DFT results

| formula | symmetry | system | functional | result |
|---|---|---|---|---|
| Cu5Sb | C2/m, No. 12 | Bi-on-Sb substitution, substituted fraction x = 1/6 | r²SCAN | unit-cell parameter a 8.167 Å; b-axis length 3.767 Å; lattice constant c 5.523 Å; average distance from the dopant site to its 12 nearest neighbors 2.790 Å; relative change in volume per atom 1.294 % |
| Mn2Fe2Co3 | I4/mmm, No. 139 | - | PET-OMat-S (machine-learned potential) | c44 122.1 GPa; ν_VRH 0.310; aggregate compressional wave velocity VP 5.670 km/s; shear sound speed (polycrystalline) 2.976 km/s; Debye temperature from elastic wave velocities 441.9 K |